HSE06 with spin–orbit coupling gives free carriers (electrons) in tetragonal Ag₂La₂O₂SeTe (P4mm, no. 99) an absolute Seebeck coefficient S(T = 900 K) at doping level N = 1e+18 cm⁻³ of -489 uV/K, an absolute Seebeck coefficient S(T = 900 K) at doping level N = 1e+19 cm⁻³ of -295 uV/K and an absolute Seebeck coefficient S(T = 900 K) at doping level N = 1e+20 cm⁻³ of -130 uV/K.
HSE06 with spin–orbit coupling predicts that free carriers (electrons) in tetragonal Ag₂MgS₄Si (I-4, no. 82) has an absolute Seebeck coefficient S(T = 900 K) at doping level N = 1e+18 cm⁻³ of -462 uV/K, an absolute Seebeck coefficient S(T = 900 K) at doping level N = 1e+19 cm⁻³ of -268 uV/K and an absolute Seebeck coefficient S(T = 900 K) at doping level N = 1e+20 cm⁻³ of -105 uV/K.